According to r²SCAN, Ba6Cu2Al (Immm) has a volume of 41 Å³ per atom.
According to r2SCAN+rVV10, GdPSe₂S₂ (#2) has a volume of 25 Å³ per atom.
According to r2SCAN+U, the strontium cobalt oxide Sr₂CoO₄ (#59) has a volume of 13 Å³ per atom.
According to r²SCAN, the sodium copper magnesium selenide Na₂Cu₂MgSe₄ (#12) has a volume of 21 Å³ per atom.
At the r2SCAN+rVV10 level, PdSeBr₂ (#2) shows a volume of 25 Å³ per atom.
At the r²SCAN level, HfTa6Mo2 (C2/m) shows a volume of 18 Å³ per atom.
According to r²SCAN, the titanium tin sulfide Ti₂SnS (#160) has a volume of 18 Å³ per atom.
According to r2SCAN+U, Li₂W(PO₄)₂ (#14) has a volume of 12 Å³ per atom.
At the r²SCAN level, BaNi₄Ga₂ intermetallic (#136) shows a volume of 16 Å³ per atom.
At the r²SCAN level, Mg₃Rh₄Ga intermetallic (#166) shows a volume of 14 Å³ per atom.
At the r²SCAN level, Cd₄Al₆O₁₂Se (#217) shows a volume of 15 Å³ per atom.
According to r²SCAN, the titanium cobalt palladium antimonide Ti₈Co₂PdSb₄ (#121) has a volume of 18 Å³ per atom.